First-principles data

According to r2SCAN meta-GGA, tetragonal Bi2 Pd5 Y1 [No. 139] has a minimum directional plasma frequency of 3.28 eV, a maximum directional plasma frequency ωp,max of 4.30 eV, an rms electron velocity at the Fermi level of 5.92 10⁵ m/s, a resistivity–mean free path product of 20.0 10⁻¹⁶ Ω m², a ρ × λ (best axis) of 17.3 10⁻¹⁶ Ω m² and a product of bulk resistivity and mean free path along the least favourable axis of 29.0 10⁻¹⁶ Ω m².

According to r²SCAN+rVV10, a (1 0 1) slab of tetragonal Ag2 Cs1 O4 V1 [No. 121] (against: CdTe) (remark: about 1.4 eV more on a face of like energy) has an E_vac − E_VBM (semilocal DFT) of 3.97 eV and an electron affinity at the semilocal level of 2.06 eV.

At the HSE06 hybrid DFT level, orthorhombic Ba2 Se3 Zn1 [No. 62] shows a computed energy band gap of 2.61 eV.

At the r²SCAN+U level, monoclinic La1 Mn1 O6 Sr1 Ta1 [No. 4] shows a density of 6.98 g/cm³ and a formation energy with respect to competing phases of -28 meV atom⁻¹.

According to r2SCAN meta-GGA, rhombohedral C2 Np1 Zr1 [No. 166] has a V/N of 14.4 Å³ per atom.

According to r2SCAN meta-GGA, a (0 0 1) slab of monoclinic Al7 As16 Ga7 Si1 Yb1 [No. 5] has an E_surf of 0.70 J/m^2.

According to the study of a defect (r²SCAN+rVV10, against HSE06's band edges), H at an interstitial site in triclinic I2 Nb1 Se1 Te1 [No. 1] has a ΔHf of the defect at EF = E_VBM + Eg/2 in its most favorable growth limit of 1.42 eV.

At the r2SCAN meta-GGA level, a (10-10) slab of rhombohedral Ge2 Os5 Ti3 [No. 166] shows an E_surf of 2.97 J/m^2.

According to learned potential, on a structure that it relaxed and DFT didn't, a (0001) slab of trigonal Ni2 Rh1 Sb2 Te2 [No. 164] (slab: large) has a MLIP adsorption energy of C (MLIP-relaxed structure, no DFT relaxation) of 5.13 eV, a CH3 adsorption energy from a machine learning potential (structure relaxed with that potential, not DFT) of 1.21 eV and an adsorption energy difference (C minus CH3) from a machine-learning interatomic potential at its own optimized geometry without DFT reoptimization of 3.93 eV.

According to r2SCAN meta-GGA, scheelite LiLuF4 has a net spin moment of 0.00 μB per atom.

According to r2SCAN meta-GGA, hexagonal C3 Ge1 Ta4 [No. 194] has a shear modulus μ of 135 GPa and a Young's modulus (Y) of 346 GPa.

At the r2SCAN meta-GGA level, a (1 0 0) slab of orthorhombic Al1 Cs1 Ge1 O4 [No. 28] shows an E_surf of 0.71 J/m^2.

At the r²SCAN+rVV10 level, cubic Ca3 O6 Te1 [No. 206] (NM calculation) shows a heat of formation of -2.60 eV per atom.

At the r2SCAN meta-GGA level, a (0 1 0) slab of orthorhombic Ge1 La3 Se2 [No. 71] shows an E_surf of 0.62 J/m^2.

At the r2SCAN meta-GGA level, KSrPtIrO6 [P21/m] shows a shear modulus μ of 24 GPa and a Young's modulus (Y) of 63 GPa.

According to r2SCAN meta-GGA, monoclinic Ca5 Ge10 Y4 [No. 6] has a net spin moment of 0.00 μB per atom.

At the r²SCAN+U+rVV10 level, a (0 0 1) slab of triclinic Mn1 O32 Sr7 Ta1 W7 [No. 1] (on: anion) shows a H adsorption energy at an anion site of -1.18 eV.

According to r2SCAN meta-GGA, a (0 1 1) slab of monoclinic Fe2 O9 Y4 [No. 14] has an E_surf of 1.17 J/m^2.

At the HSE06 hybrid DFT level, rhombohedral In3 Lu1 O6 [No. 155] shows a computed smallest direct band-gap energy Eg,dir of 3.04 eV and a computed Eg^SOC of 3.01 eV.

According to r2SCAN meta-GGA, tetragonal Cu1 Ti1 Zn2 [No. 123] has a density of 7.05 g/cm³, a formation energy with respect to competing phases of 89 meV atom⁻¹, an atomisation energy per atom of 3.01 eV per atom and a density of states at the Fermi level of 0.38 per eV per atom.

At the r2SCAN meta-GGA level, a (10-14) slab of rhombohedral Co1 Fe6 Mn1 [No. 166] shows an E_surf of 2.34 J/m^2.

At the r2SCAN meta-GGA level, tetragonal Al2 Ge1 Ni4 Zn1 [No. 139] shows a computed energy band gap of 0.00 eV.

At the r2SCAN meta-GGA level, orthorhombic Al1 La1 Ni1 [No. 62] shows a bulk modulus K of 78 GPa.

According to r²SCAN+U, monoclinic O4 Pd1 W1 [No. 15] has a heat of formation of -1.54 eV per atom.